GaAlN2 in P3m1, S substituting for N (next to 1 Al and 3 Ga), under -2% of biaxial strain in the (0001) plane, 1 in 18
functional: PBEsol
lattice constant a: 3.083 Å
lattice constant c: 5.273 Å
mean distance from the doped site to its 4 nearest neighbours: 2.228 Å
change in volume per atom: 2.446 %